SevenNet-l3i5 (machine-learned potential) gives trigonal Au3 Co1 In3 Ni3 in P3m1 (remark: without LO-TO splitting) a highest phonon wavenumber at q = 0 (without LO–TO splitting) of 211 cm^-1.
DFT-r2SCAN predicts that rock-salt GeS in Fm-3m (remark: doubtful: it includes the strain energy of another functional's geometry) has a formation energy per atom of -0.17 eV/atom. Experimentally, GeS (orthorhombic, Pnma) has a formation enthalpy of -69 kJ/mol.
AM05 predicts that Cd5ZnSSe5 in P3m1 (remark: doubtful: it includes the strain energy of another functional's geometry) has a formation energy per atom of -0.53 eV/atom.
DFT-HSE06 gives beta-Al2TiO5 in Cmcm (+2% uniaxial strain along [001], other dimensions held) a calculated minimum direct energy gap of 4.974 eV.
DFT-PBEsol predicts that rhombohedral rubidium iodide (RbI) in R3m (remark: doubtful) has a reciprocal of the direction-averaged inverse hole effective mass of 1.165 mₑ.
DFT-r2SCAN predicts that Pb3Hg5Te8 in P3m1 has a formation energy per atom of -0.22 eV/atom.
optPBE-vdW gives trigonal S2 Sc3 Te1 in P-3m1 (pressurized to 1 GPa) an electronic DOS in a window of about ±0.4 eV centered on the Fermi energy of 0.607 states/eV per atom.
PET-OMat-S (machine-learned potential) predicts that monoclinic Ag2 Ge1 Hg1 Se3 Te1 in Cm has a volume per atom of 28.9 A^3/atom.
PET-MAD-S 1.6 (machine-learned potential) predicts that orthorhombic Cd4 Pb1 Se5 in Imm2 has a volume per atom of 30.8 A^3/atom.
optPBE-vdW gives TlSe-type InGaSe2 ((001) biaxial strain, ε = +1.2%) a strain energy of 1.096 meV atom⁻¹ and a mean biaxial stress (tension positive) of 0.600 GPa.
r2SCAN+D3(BJ) gives trigonal Nb3 S8 Ti1 in P-3m1 (-3% biaxial (0001) strain at constant perpendicular cell length) an avg. NN distance r_NN of 2.422 Å, a shortest center-to-vertex distance in the Ti coordination polyhedron of 2.405 Å and a largest Ti–ligand distance in the first coordination shell of 2.405 Å.
DFT-r2SCAN predicts that orthorhombic Cr1 Mo2 N4 Ti1 in Imma (remark: doubtful) has an electronic DOS in a window of about ±0.4 eV centered on the Fermi energy of 0.456 states/eV per atom, a spin polarization near E_F of 3.00 % and a maximum spin magnetic moment on a single atom of 2.763 μ_B.